Relaxed structures from a DFT study of the etch step (*CH2)SiF2(CH3) + HF(g) + H2O(g) → *CH3 + H2O(g) + SiF3(CH3)(g) (HF breaking the last Si-C back bond, with H2O as the proton's relay) on α-cristobalite SiO2(101) with 4.9 single silanols per nm²

They can include metastable forms and reference structures, such as a clean host or a free molecule. Learned potentials proposed many of the starting structures, and made any amorphous part.

A slab (C2F3H23O64Si33), relaxed in r2SCAN+rVV10 with the first 40 atoms held:
125
Lattice="12.8567 0 0 -2.0524 12.6918 0 0 0 27.5" pbc="T T F"
H 7.08 2.814 6
H 3.353 5.987 6
H -0.375 9.16 6
H 8.755 12.333 6
H 1.73 0.184 6.474
H 10.859 3.357 6.474
H 7.132 6.53 6.474
H 3.405 9.703 6.474
O 5.86 1.102 7.332
O 2.133 4.275 7.332
O 11.262 7.448 7.332
O 7.535 10.621 7.332
Si 6.589 2.542 7.355
Si 2.862 5.715 7.355
Si -0.866 8.888 7.355
Si 8.264 12.061 7.355
Si 2.254 0.295 7.843
O 9.267 0.518 7.773
Si 11.383 3.467 7.843
O 5.539 3.691 7.773
Si 7.656 6.64 7.843
O 1.812 6.864 7.773
Si 3.929 9.813 7.843
O 10.941 10.037 7.773
O 0 2.816 7.898
O 9.129 5.989 7.898
O 5.402 9.162 7.898
O 1.675 12.335 7.898
Si 5.232 0.017 8.345
O 2.383 1.84 8.29
Si 1.505 3.19 8.345
O 11.512 5.013 8.29
Si 10.634 6.363 8.345
O 7.785 8.186 8.29
Si 6.907 9.536 8.345
O 4.058 11.358 8.29
O 7.806 2.577 8.414
O 4.078 5.75 8.414
O 0.351 8.923 8.414
O 9.481 12.096 8.414
Si 9.109 1.722 8.848
O 10.407 2.681 8.862
Si 5.378 4.889 8.851
O 6.678 5.849 8.864
Si 1.648 8.066 8.85
O 2.955 9.015 8.867
Si 10.776 11.237 8.851
O -0.775 12.188 8.865
O 5.25 0.647 9.831
O 1.546 3.841 9.817
O 10.675 7.01 9.821
O 6.899 10.168 9.834
O 8.951 1.148 10.346
O 5.199 4.291 10.342
O 10.535 10.66 10.338
O 1.445 7.491 10.351
O 0.165 2.129 11.236
O 9.233 5.34 11.226
Si 4.619 0.394 11.296
Si 0.912 3.564 11.268
Si 10.021 6.753 11.266
O 5.515 8.522 11.332
Si 6.29 9.948 11.309
O 1.793 11.664 11.267
O -0.13 4.753 11.613
O 9.002 7.949 11.621
O 3.597 1.596 11.651
O 5.276 11.136 11.702
Si 11.094 10.827 11.849
Si 9.467 1.367 11.865
Si 5.704 4.488 11.867
Si 1.945 7.686 11.874
O -0.296 10.172 11.948
O 10.935 0.747 12.102
O 7.184 3.889 12.099
O 3.417 7.051 12.087
O 9.591 2.935 12.24
O 5.815 6.06 12.222
O 2.062 9.231 12.312
O -1.615 12.384 12.251
O 5.803 0.44 12.397
Si 12.489 1.085 12.367
O 2.08 3.618 12.382
Si 8.724 4.289 12.355
O 11.192 6.754 12.387
Si 4.96 7.415 12.368
O 7.49 9.969 12.391
Si 1.208 10.615 12.361
O 8.417 0.613 12.824
Si 3.38 2.737 12.783
O 4.677 3.71 12.844
Si -0.357 5.877 12.752
Si 8.787 9.08 12.763
O 10.081 10.046 12.844
Si 5.083 12.305 12.825
O 0.931 6.87 12.857
O -0.145 1.766 13.83
O 8.914 4.97 13.825
O 1.308 11.337 13.788
O 5.058 7.967 13.906
H 0.751 1.7 14.191
O 2.993 2.106 14.22
H 9.804 4.913 14.198
O -0.685 5.175 14.183
O 8.415 8.371 14.18
H -0.331 4.292 14.336
H 8.78 7.497 14.35
H 5.94 8.107 14.274
C 4.883 11.684 14.541
H 3.563 1.446 14.638
H 6.858 2.405 14.588
H 1.526 10.833 14.599
H 4.144 10.876 14.579
H 2.043 7.186 14.722
H 3.524 7.643 14.882
H 5.842 11.274 14.878
O 2.658 7.619 15.329
H 8.254 1.898 15.539
C 7.164 1.955 15.536
F 4.814 0.474 15.619
Si 6.406 0.293 15.742
H 2.295 8.989 15.656
F 2.103 9.939 15.859
H 6.853 2.62 16.344
F 4.602 12.464 17.22

A slab (C2F2H20O63Si33), relaxed in r2SCAN+rVV10 with the first 40 atoms held:
120
Lattice="12.8567 0 0 -2.0524 12.6918 0 0 0 27.5" pbc="T T F"
H 7.08 2.814 6
H 3.353 5.987 6
H -0.375 9.16 6
H 8.755 12.333 6
H 1.73 0.184 6.474
H 10.859 3.357 6.474
H 7.132 6.53 6.474
H 3.405 9.703 6.474
O 5.86 1.102 7.332
O 2.133 4.275 7.332
O 11.262 7.448 7.332
O 7.535 10.621 7.332
Si 6.589 2.542 7.355
Si 2.862 5.715 7.355
Si -0.866 8.888 7.355
Si 8.264 12.061 7.355
Si 2.254 0.295 7.843
O 9.267 0.518 7.773
Si 11.383 3.467 7.843
O 5.539 3.691 7.773
Si 7.656 6.64 7.843
O 1.812 6.864 7.773
Si 3.929 9.813 7.843
O 10.941 10.037 7.773
O 0 2.816 7.898
O 9.129 5.989 7.898
O 5.402 9.162 7.898
O 1.675 12.335 7.898
Si 5.232 0.017 8.345
O 2.383 1.84 8.29
Si 1.505 3.19 8.345
O 11.512 5.013 8.29
Si 10.634 6.363 8.345
O 7.785 8.186 8.29
Si 6.907 9.536 8.345
O 4.058 11.358 8.29
O 7.806 2.577 8.414
O 4.078 5.75 8.414
O 0.351 8.923 8.414
O 9.481 12.096 8.414
Si 9.11 1.722 8.846
Si 10.776 11.237 8.848
O 10.408 2.68 8.862
Si 5.378 4.891 8.853
O 6.679 5.848 8.862
Si 1.649 8.064 8.853
O 2.951 9.02 8.865
O -0.774 12.188 8.866
O 5.241 0.635 9.837
O 1.54 3.841 9.818
O 10.672 7.013 9.819
O 6.899 10.171 9.833
O 8.952 1.145 10.344
O 5.205 4.3 10.348
O 1.451 7.485 10.349
O 10.537 10.657 10.335
O 0.165 2.122 11.233
O 9.21 5.344 11.21
Si 4.618 0.405 11.308
Si 0.897 3.566 11.265
Si 10.003 6.754 11.256
O 5.488 8.52 11.298
Si 6.271 9.937 11.301
O 1.789 11.674 11.321
O -0.16 4.739 11.611
O 8.986 7.955 11.602
O 3.599 1.609 11.655
O 5.27 11.141 11.694
Si 9.465 1.374 11.861
Si 5.699 4.514 11.877
Si 1.942 7.659 11.883
Si 11.073 10.826 11.851
O -0.319 10.163 11.982
O 10.932 0.754 12.111
O 7.173 3.9 12.122
O 3.417 7.045 12.09
O 9.582 2.943 12.228
O 5.814 6.08 12.236
O 2.046 9.217 12.302
O -1.623 12.381 12.255
O 5.803 0.448 12.407
Si 12.487 1.088 12.367
O 2.063 3.621 12.381
Si 8.718 4.299 12.351
O 11.163 6.75 12.385
Si 4.952 7.44 12.388
O 7.464 9.954 12.395
Si 1.194 10.587 12.359
Si -0.381 5.875 12.745
O 8.415 0.62 12.821
Si 3.373 2.758 12.779
O 4.667 3.729 12.846
O 0.9 6.857 12.83
Si 8.767 9.071 12.756
O 10.052 10.053 12.842
Si 5.087 12.306 12.817
O -0.138 1.76 13.834
O 8.938 4.982 13.817
O 1.319 11.295 13.815
O 5.088 8.045 13.886
H 0.772 1.738 14.164
O 2.989 2.12 14.218
H 9.845 4.949 14.153
O -0.746 5.171 14.169
H 5.981 8.156 14.233
O 8.431 8.351 14.174
H 8.743 7.448 14.299
H -0.342 4.317 14.356
C 4.895 11.69 14.538
H 3.588 1.493 14.646
H 6.869 2.415 14.564
H 1.036 10.824 14.601
H 4.173 10.867 14.567
H 5.859 11.29 14.87
H 8.256 1.927 15.537
C 7.166 1.974 15.519
F 4.821 0.48 15.612
Si 6.418 0.308 15.725
H 6.837 2.641 16.318
F 4.6 12.483 17.21
